Computed values

- orthorhombic ZnGa2SiN4 [Pmn21]: r2SCAN calculated direct band gap 3.25 eV
- rhombohedral ZrTaN3 [R3c]: r2SCAN calculated direct band gap 1.97 eV
- CaMg2Ga2N4 [Cm]: HSE06 calculated direct band gap 2.87 eV
- triclinic FeCN3H6Se2 [P-1]: HSE06 calculated direct band gap 2.63 eV
- tetragonal barium tritelluride [P-421m]: HSE06 calculated direct band gap 1.59 eV
- tetragonal YInTiO5 [P4/mmm]: r2SCAN calculated direct band gap 2.71 eV
- monoclinic Si2CO2 [C2]: r2SCAN+rVV10 calculated direct band gap 2.48 eV
- tetragonal silicon nitride [I-42m]: HSE06 calculated direct band gap 4.78 eV [observed: Si3N4 (γ, spinel, Fd-3m): band gap 5.05 eV (direct)]